Computed values

Sc2SbAsSe4Te2 (No. 6); PET-OMAD-S+D3(BJ) (machine-learned potential); ΔH_mix relative to ScSbSe2Te (R3m) and ScAsSe2Te (R3m): 2.811 meV atom⁻¹
Sc4SbAs3Se8Te4 (No. 160); GGA-PBE (remark: doubtful: it includes the strain energy of another functional's geometry); ΔH_mix relative to ScSbSe2Te (R3m) and ScAsSe2Te (R3m): 1.124 meV atom⁻¹